First-principles data

Q: What does DFT-r2SCAN give for one impact of a neutral 50 eV Kr atom on fluorinated (-111)-oriented surface of monoclinic-phase HfO2 with fluorine at 18.3 atoms per square nanometre (incident along the normal, on a line that passes 1.14 Å from F 1.0 Å above the top and 1.30 Å from Hf 0.5 Å below the top, slab at 0 K) (remark: not checked against measurements; a longer run might end differently; one trajectory, not a mean; too near zero to tell its sign)?
A: The E(relaxed slab) + E(departed species at rest) − E(initial slab) − E(free projectile) is 0.34 eV.

Q: What does ωB97M-V/SMD//B3LYP-D4 give for the aqueous cleavage of the Zn-O bond of Zn(OH)(H2O)2-OZn(OH)(H2O)2 (a cluster model of an oxide of In, Ga, Zn or Sn, such as IGZO or ITO) by HF (3 further explicit waters, etchant at 1 mol/L, a path on which the metal first binds the new group) (remark: this method missed its lab check; includes the metal's uptake of water; the metal may hold too few waters; forms with a further bridge, which can be much lower, were left out)?
A: The TS1 electronic energy relative to the free reactants (Zn-F bond forms) is -96.2 kJ/mol.